{"formula": "triclinic AlIn5P4Sb2", "sg": "P1, triclinic", "case": "ruthenium atom occupying an indium lattice site (RuIn) (site 1 of 5), 1 in every 20 substituted", "xc": "HSE06 hybrid DFT", "remark": "doubtful: it includes the strain energy of another functional's geometry", "substitution energy [eV]": 1.2}
{"formula": "monoclinic K4HClBr2", "sg": "P2/m, monoclinic", "case": "sulfur atom occupying a chlorine lattice site (SCl), 1 in every 4 substituted", "xc": "DFT (PBEsol)", "substitution energy [eV]": 3.4}
{"formula": "Ag2SeO4", "sg": "Fddd", "case": "Li substituting for Ag, 1 in 8", "xc": "PET-OMAD-S (machine-learned potential)", "substitution energy [eV]": -3.4}
{"formula": "monoclinic VNb4C5", "sg": "C2/m, monoclinic", "case": "silicon atom occupying a carbon lattice site (Si_C) (next to 4 Nb and 2 V), 1 in every 15 substituted", "xc": "MACE-MPA-0 (machine-learned potential)", "substitution energy [eV]": 1.4}
{"formula": "cubic Bi2Pt3Se2", "sg": "I213, cubic", "case": "tellurium atom occupying a selenium lattice site (TeSe), 1 in every 8 substituted", "xc": "TM", "remark": "doubtful: it includes the strain energy of another functional's geometry", "substitution energy [eV]": 0.1}
{"formula": "NbMo3S2Se6", "sg": "P-6m2", "case": "Te substituting for Se (site 3 of 3), 1 in 18", "xc": "HSE06+D3(BJ)", "substitution energy [eV]": 0.7}
{"formula": "TiNb2Mo5", "sg": "I4/mmm", "case": "Ta substituting for Ti, 1 in 4", "xc": "r2SCAN meta-GGA", "substitution energy [eV]": -0.2}
{"formula": "BaCu2O2", "sg": "I41/amd", "case": "Cs substituting for Ba, 1 in 6", "xc": "r2SCAN+rVV10", "substitution energy [eV]": 3.0}